With LAK on r²SCAN geometries, we obtain for an O atom (bonded to 3 Ga; 3.68 Å from the defect) at interstitial H (charge +1; as a hydroxyl; nearest metals Ga at 2.3 Å, Ga at 2.4 Å, Ga at 2.4 Å, Ga at 2.5 Å and Ga at 2.9 Å) in a-Ga2O3 (remark: such values missed their lab check; a learned potential made the glass) a ¹⁷O NMR quadrupolar coupling parameter C_Q of 4.90 MHz.

With r2SCAN, we obtain for an O atom (bonded to 3 Ga; 2.43 Å from the defect) at an O vacancy holding one H (charge -1; as H on metal; the missing O was bonded to 3 Ga; nearest metals Ga at 1.8 Å, Ga at 1.8 Å, Ga at 2.6 Å, Ga at 3.4 Å and Ga at 3.5 Å) in a-InGaO (In:Ga = 1:5) (remark: such values missed their lab check; a learned potential made the glass; metals trap two of the electrons, and in HSE06 such forms are almost never as stable as charge +1; includes a lasting rearrangement of the glass; the sign means little, as η is near 1) a ¹⁷O NMR quadrupolar coupling parameter C_Q of 3.51 MHz and an asymmetry ηQ of the quadrupole coupling tensor of 0.95.

With LAK on r²SCAN geometries, we obtain for an O atom (bonded to 3 In and 1 Zn; 2.78 Å from the defect) at an O vacancy with one H 3.5 Å away (charge -1; as H on metal; the missing O was bonded to 1 Ga and 3 Zn; the metals nearest to the vacant site are Zn at 1.5 Å, Ga at 1.7 Å, Zn at 2.0 Å, In at 3.3 Å and Ga at 3.5 Å) in amorphous mixed oxide of indium, gallium and zinc in the atomic proportions 3:2:1 (remark: such values missed their lab check; a learned potential made the glass; metals trap two of the electrons, and in HSE06 such forms are almost never as stable as charge +1; the sign means little, as η is near 1) a ¹⁷O NMR quadrupolar coupling parameter C_Q of 1.63 MHz.

With r2SCAN, we obtain for an O atom (bonded to 3 Ga; to 2 Ga and 1 Zn without the defect; 3.12 Å from the defect) at an O vacancy (charge +2; the missing O was bonded to 2 Ga and 1 Zn; nearest metals Ga at 2.3 Å, Ga at 2.5 Å, Ga at 2.6 Å, Zn at 3.1 Å and Ga at 3.4 Å) in a-GaZnO (Ga:Zn = 2:1) (remark: such values missed their lab check; a learned potential made the glass) a ¹⁷O NMR quadrupolar coupling parameter C_Q of 3.90 MHz and an asymmetry ηQ of the quadrupole coupling tensor of 0.83.

Calculations on an O atom (bonded to 1 Ga and 3 Zn; 3.38 Å from the defect) at an O vacancy holding one H (charge +1; as H on metal; the missing O was bonded to 1 Ga and 2 Zn; nearest metals Ga at 1.8 Å, Zn at 1.9 Å, Zn at 2.6 Å, Zn at 3.4 Å and Ga at 3.4 Å) in amorphous Ga-Zn oxide (Ga:Zn = 1:2) with r2SCAN (remark: such values missed their lab check; a learned potential made the glass) yield a ¹⁷O NMR quadrupolar coupling parameter C_Q of -1.52 MHz and an asymmetry ηQ of the quadrupole coupling tensor of 0.48.

With LAK on r²SCAN geometries, we obtain for an O atom (bonded to 1 Ga and 3 Zn; 2.94 Å from the defect) at interstitial H (charge -1; as a hydroxyl; nearest metals Ga at 2.5 Å, Ga at 2.6 Å, Zn at 2.6 Å, Zn at 2.9 Å and Zn at 3.4 Å) in a-GaZnO (Ga:Zn = 1:1) (remark: such values missed their lab check; a learned potential made the glass; metals trap two of the electrons; includes a lasting rearrangement of the glass) a ¹⁷O NMR quadrupolar coupling parameter C_Q of 2.83 MHz.

Calculations on an O atom (bonded to 1 In and 2 Ga at 1.82 to 2.12 Å) in amorphous In-Ga-Zn oxide (In:Ga:Zn = 1:4:1) (defect-free, quenched sample 3) with LAK on r²SCAN geometries (remark: such values missed their lab check; a learned potential made the glass) yield a ¹⁷O NMR quadrupolar coupling parameter C_Q of 4.62 MHz.

With HSE06 on r²SCAN geometries, we obtain for an O atom (bonded to 4 Zn; 3.91 Å from the defect) at an O vacancy holding one H (charge -1; as H on metal; the missing O was bonded to 1 Ga and 3 Zn; nearest metals Ga at 1.6 Å, Zn at 1.8 Å, Zn at 2.1 Å, Zn at 2.7 Å and Ga at 3.2 Å) in amorphous Ga-Zn oxide (Ga:Zn = 1:5) (remark: such values missed their lab check; a learned potential made the glass; metals trap two of the electrons, and in HSE06 such forms are almost never as stable as charge +1) a ¹⁷O NMR quadrupolar coupling parameter C_Q of -2.19 MHz.

With r2SCAN, we obtain for an O atom (bonded to 3 In and 1 Zn; 3.18 Å from the defect) at an O vacancy (charge +2; the missing O was bonded to 1 In and 3 Zn; nearest metals Zn at 2.0 Å, Zn at 2.2 Å, Zn at 2.5 Å, In at 2.6 Å and In at 3.3 Å) in a-InZnO (In:Zn = 1:5) (remark: such values missed their lab check; a learned potential made the glass) a ¹⁷O NMR quadrupolar coupling parameter C_Q of 3.12 MHz and an asymmetry ηQ of the quadrupole coupling tensor of 0.59.

Calculations on an O atom (bonded to 2 In and 1 Ga; 3.40 Å from the defect) at interstitial H (charge -1; as H on metal; nearest metals In at 1.8 Å, In at 2.0 Å, Ga at 2.4 Å, Ga at 3.3 Å and Ga at 3.6 Å) in a-InGaO (In:Ga = 2:1) with HSE06 on r²SCAN geometries (remark: such values missed their lab check; a learned potential made the glass; usually not the lowest form at this charge) yield a ¹⁷O NMR quadrupolar coupling parameter C_Q of 5.32 MHz.

With HSE06 on r²SCAN geometries, we obtain for an O atom (bonded to 1 In and 2 Ga; 3.20 Å from the defect) at an O vacancy (charge 0; the missing O was bonded to 2 In and 1 Ga; nearest metals In at 1.8 Å, Ga at 1.8 Å, In at 2.5 Å, Ga at 3.6 Å and Ga at 3.6 Å) in a-InGaO (In:Ga = 1:2) (remark: such values missed their lab check; a learned potential made the glass) a ¹⁷O NMR quadrupolar coupling parameter C_Q of -4.25 MHz.

Calculations on an O atom (bonded to 2 In and 2 Zn; 3.04 Å from the defect) at an O vacancy holding two H (charge +2; as one H on metal and a hydroxyl; the missing O was bonded to 4 Zn; nearest metals Zn at 1.9 Å, Zn at 1.9 Å, Zn at 2.0 Å, Zn at 2.0 Å and Ga at 3.6 Å) in amorphous In-Ga-Zn oxide (In:Ga:Zn = 5:1:6) with r2SCAN (remark: such values missed their lab check; a learned potential made the glass) yield a ¹⁷O NMR quadrupolar coupling parameter C_Q of -1.57 MHz and an asymmetry ηQ of the quadrupole coupling tensor of 0.71.

Calculations on an O atom (neighbours In at 2.04 Å (which has 4 O), In at 2.07 Å (5 O), In at 2.15 Å (5 O); 2.82 Å from the defect) at interstitial H (charge -1; as H on metal; nearest metals Zn at 1.7 Å, In at 1.8 Å, Ga at 2.8 Å, In at 3.3 Å and In at 3.4 Å) in amorphous mixed oxide of indium, gallium and zinc in the atomic proportions 4:1:1 with LAK on r²SCAN geometries (remark: such values missed their lab check; a learned potential made the glass; usually not the lowest form at this charge) yield a ¹⁷O NMR quadrupolar coupling parameter C_Q of 4.69 MHz and an asymmetry ηQ of the quadrupole coupling tensor of 0.46.

Calculations on an O atom (bonded to 3 In; 2.18 Å from the defect) at interstitial H (charge -1; as a hydroxyl; nearest metals In at 2.6 Å, In at 2.7 Å, In at 2.7 Å, In at 2.9 Å and In at 3.5 Å) in a-In2O3 with r2SCAN (remark: such values missed their lab check; a learned potential made the glass; it may ionize in a larger cell; metals trap two of the electrons, and in HSE06 such forms are almost never as stable as charge +1; includes a lasting rearrangement of the glass) yield a ¹⁷O NMR quadrupolar coupling parameter C_Q of 4.57 MHz and an asymmetry ηQ of the quadrupole coupling tensor of 0.74.

With HSE06 on r²SCAN geometries, we obtain for an O atom (bonded to 1 In, 1 Ga and 1 Zn; 3.39 Å from the defect) at an O vacancy with one H 3.0 Å away (charge -1; as H on metal; the missing O was bonded to 2 Ga and 1 Zn; the metals nearest to the vacant site are Zn at 1.8 Å, In at 2.0 Å, In at 2.5 Å, Ga at 3.3 Å and Ga at 3.5 Å) in amorphous In-Ga-Zn oxide (In:Ga:Zn = 2:3:1) (remark: such values missed their lab check; a learned potential made the glass; metals trap two of the electrons, and in HSE06 such forms are almost never as stable as charge +1; includes a lasting rearrangement of the glass) a ¹⁷O NMR quadrupolar coupling parameter C_Q of 5.15 MHz.

With HSE06 on r²SCAN geometries, we obtain for an O atom (bonded to 1 In, 1 Ga and 1 Zn; to 2 In, 1 Ga and 1 Zn without the defect; 3.38 Å from the defect) at an O vacancy with one H 3.2 Å away (charge -1; as H on metal; the missing O was bonded to 3 In and 1 Ga; the metals nearest to the vacant site are Zn at 1.4 Å, In at 1.8 Å, In at 2.3 Å, Ga at 3.0 Å and Ga at 3.5 Å) in amorphous InGaZnO4 of low density (5.53 g/cm³) (remark: such values missed their lab check; a learned potential made the glass; metals trap two of the electrons, and in HSE06 such forms are almost never as stable as charge +1; includes a lasting rearrangement of the glass; the sign means little, as η is near 1) a ¹⁷O NMR quadrupolar coupling parameter C_Q of 3.60 MHz.